An In atom (neighbours O at 2.11, 2.14, 2.15, 2.15, 2.18 and 2.34 Å; nearest metal Ga at 3.07 Å; 4.5 Å from the defect) at interstitial H (charge 0; as H on metal; nearest metals Zn at 1.7 Å, In at 2.1 Å, In at 2.7 Å, In at 3.1 Å and Ga at 3.3 Å) in amorphous-phase InGaZnO4 was studied in HSE06 on r2SCAN geometries (remark: a learned potential made the glass; the structure isn't a minimum in HSE06; this form is never the stable one in HSE06), where its net s spin on the atom (in its PAW sphere) equals -0.002 electrons, its net p spin on the atom (in its PAW sphere) equals 0.002 electrons and its net d spin on the atom (in its PAW sphere) equals 0.004 electrons.